rev-vdW-DF2 predicts that H2* + Br* → HBr* + H* on Mo(110) predosed to 3.6 Br per nm² (1.12 nm² surface supercell) (remark: this method missed its lab check on clean surfaces' barriers; no saddle was found on the path) has a peak energy of the proposed reaction pathway with respect to the separately adsorbed reactants of 1.85 eV and a highest energy on the proposed pathway, referenced to products adsorbed on separate slabs of 0.51 eV.